{"formula": "RbDyO₂", "sg": "R-3m", "xc": "r2SCAN shifted to the HSE06 gap", "refractive index at 589 nm (across c)": 1.88, "refractive index at 589 nm (along c)": 1.81}
{"formula": "RbH2I3O9", "sg": "P1", "xc": "r2SCAN shifted to the HSE06 gap", "refractive index at 589 nm (at 52° from a)": 1.91, "refractive index at 589 nm (at 35° from c)": 1.97, "refractive index at 589 nm (at 37° from b)": 2.03}
{"formula": "K₂Be₂AmF₈", "sg": "R-3m", "xc": "r2SCAN shifted to the HSE06 gap", "refractive index at 589 nm (across c)": 1.53, "refractive index at 589 nm (along c)": 1.52}
{"formula": "C₅H₁₁GdO₈", "sg": "P2₁/m", "xc": "r2SCAN+rVV10 shifted to the HSE06 gap", "refractive index at 589 nm (along c)": 1.53, "refractive index at 589 nm (perpendicular to the bc plane)": 1.54, "refractive index at 589 nm (along b)": 1.69}
{"formula": "6H-CdI₂", "sg": "P-3m1", "measured": "CdI2 (phase not stated): refractive index 2.7 (at 600 nm)", "xc": "r2SCAN+rVV10 shifted to the HSE06 gap", "refractive index at 589 nm (across c)": 2.35, "refractive index at 589 nm (along c)": 2.31}
{"formula": "Rb₂BaOsO₄", "sg": "I-4", "xc": "r2SCAN shifted to the HSE06 gap", "refractive index at 589 nm (across c)": 2.17, "refractive index at 589 nm (along c)": 1.94}
{"formula": "Na₂AgMgF₆", "sg": "P2₁/c", "xc": "r2SCAN shifted to the HSE06 gap", "refractive index at 589 nm (at 56° from c)": 1.42, "refractive index at 589 nm (at 24° from a)": 1.57, "refractive index at 589 nm (along b)": 1.57}
{"formula": "KAcTe₂", "sg": "R-3m", "xc": "r2SCAN+rVV10 shifted to the HSE06 gap", "refractive index at 589 nm (across c)": 2.60, "refractive index at 589 nm (along c)": 2.42}